Computed values

Formula	Space group	Case	Method	Remark	Result
orthorhombic HfO₂	Pca2₁	pair made of an Al substitutional on Hf and a Ta substitutional on Hf (Al_{Hf}–Ta_{Hf}), lowest-energy structure taken separately for each charge	r2SCAN meta-GGA	the supercell may bias an open shell's anisotropy; not checked against measurements	biaxial strain coefficient of the formation energy ((001) plane, tensile strain positive) in charge state +1, Fermi energy at the valence-band maximum 119 meV/%; slope of defect formation energy vs. tensile strain, uniaxial stress along [100], charge +1, Fermi level at the valence band edge 6 meV/%
alpha-quartz SiO2	P3221	vacancy of Si next to interstitial H, in its lowest form at each charge	HSEsol	the supercell may bias an open shell's anisotropy; depends on the cell's size; not checked against measurements	biaxial strain coefficient of the formation energy ((001) plane, tensile strain positive) in charge state +1, Fermi energy at the valence-band maximum -46 meV/%; minimum ∂E_form/∂ε over orientations, uniaxial tension along [100] with lateral relaxation, charge state +1, Fermi level at E_v -85 meV/%; maximum strain derivative of the defect formation energy over orientations, uniaxial tension along [100], charge state +1, Fermi level at the VBM 29 meV/%
ordered Hf₀.₅Zr₀.₅O₂	Pc	pair made of a N substitutional on O and a W substitutional on Hf (N_{O}–W_{Hf}), chemically ordered alloy, most stable configuration at every charge state	r2SCAN meta-GGA	the supercell may bias an open shell's anisotropy; not checked against measurements	strain derivative of the formation energy in charge state 0 under tensile biaxial strain in the (001) plane -40 meV/%; dE_f/dε (uniaxial stress ∥ [100], tensile ε > 0, q = 0) -54 meV/%
cubic In₂O₃	-	pair made of an Al substitutional on In and a Mo substitutional on In (Al_{In}–Mo_{In}), lowest-energy structure taken separately for each charge	DD-r2SCAN	the supercell may bias an open shell's anisotropy; not checked against measurements	minimum dE_f/dε over defect orientations for biaxial tensile strain in the (001) plane, q = +1, E_F at the VBM 163 meV/%; max. slope of formation energy vs. (001) biaxial tensile strain across orientational variants of the defect, q = +1, E_F = VBM 186 meV/%; minimum ∂E_form/∂ε over orientations, uniaxial tension along [110] with lateral relaxation, charge state +1, Fermi level at E_v 43 meV/%; maximum strain derivative of the defect formation energy over orientations, uniaxial tension along [110], charge state +1, Fermi level at the VBM 83 meV/%
β-Ga₂O₃	C2/m	pair made of a Hf substitutional on Ga and a N substitutional on O (Hf_{Ga}–N_{O}), lowest-energy structure taken separately for each charge	HSE06 hybrid DFT	the pair may not be bound; the supercell may bias an open shell's anisotropy; not checked against measurements	biaxial strain coefficient of the formation energy ((001) plane, tensile strain positive) in charge state +1, Fermi energy at the valence-band maximum -209 meV/%; slope of defect formation energy vs. tensile strain, uniaxial stress along [100], charge +1, Fermi level at the valence band edge -55 meV/%